First-principles data

According to r2SCAN+rVV10 and r2SCAN, C16H14K2N6O5 (C2, No. 5) has a stiffness coefficient c46 of 1.5 GPa.
At the r2SCAN level, Ag2SiS3 (Cc, No. 9) shows a stiffness coefficient c11 of 68.8 GPa, a stiffness coefficient c12 of 45.6 GPa, a stiffness coefficient c13 of 41.3 GPa, a stiffness coefficient c22 of 102 GPa, a stiffness coefficient c23 of 49.2 GPa and a stiffness coefficient c33 of 92.0 GPa.
According to r2SCAN and HSE06, cubic Cu3B7O13Br has a stiffness coefficient c11 of 339 GPa, a stiffness coefficient c12 of 93.8 GPa and a stiffness coefficient c44 of 100 GPa.
According to r2SCAN, Cu2HgSiTe2S2 (C2, No. 5) has a stiffness coefficient c44 of 36.5 GPa, a stiffness coefficient c55 of 23.8 GPa, a stiffness coefficient c66 of 36.7 GPa, a stiffness coefficient c15 of -12.2 GPa, a stiffness coefficient c25 of 2.7 GPa and a stiffness coefficient c35 of 7.7 GPa.
At the r2SCAN+U and HSE06 level, MgInCrO4 (P4122) shows a stiffness coefficient c11 of 283 GPa, a stiffness coefficient c12 of 95.7 GPa, a stiffness coefficient c13 of 154 GPa, a stiffness coefficient c33 of 222 GPa, a stiffness coefficient c44 of 95.7 GPa and a stiffness coefficient c66 of 37.9 GPa.
According to r2SCAN+rVV10 and r2SCAN, Au2GeS3 (Cmc2_1, No. 36) has a stiffness coefficient c44 of 36.2 GPa, a stiffness coefficient c55 of 12.3 GPa and a stiffness coefficient c66 of 5.9 GPa.
At the r2SCAN level, PdSnS (P213) shows a stiffness coefficient c11 of 184 GPa, a stiffness coefficient c12 of 63.7 GPa and a stiffness coefficient c44 of 43.4 GPa.
At the r2SCAN+rVV10 and r2SCAN level, AgGaTeSe (I2_12_12_1, No. 24) shows a stiffness coefficient c44 of 19.6 GPa, a stiffness coefficient c55 of 17.2 GPa and a stiffness coefficient c66 of 24.8 GPa.
According to r2SCAN+U and HSE06, MnFe(PO4)2 (Pmn2_1, No. 31) has a stiffness coefficient c44 of 51.4 GPa, a stiffness coefficient c55 of 31.8 GPa and a stiffness coefficient c66 of 3.6 GPa.
According to r2SCAN+rVV10 and r2SCAN, C2H9Ag2N2S3Sb (Pc, No. 7) has a stiffness coefficient c46 of -2.9 GPa.
According to r2SCAN, KNO2 (Cm) has a stiffness coefficient c11 of 20.9 GPa, a stiffness coefficient c12 of 6.0 GPa, a stiffness coefficient c13 of 15.4 GPa, a stiffness coefficient c22 of 39.0 GPa, a stiffness coefficient c23 of 22.6 GPa and a stiffness coefficient c33 of 27.4 GPa.
According to r2SCAN, K2LiBO3 (C2, No. 5) has a stiffness coefficient c46 of -0.3 GPa.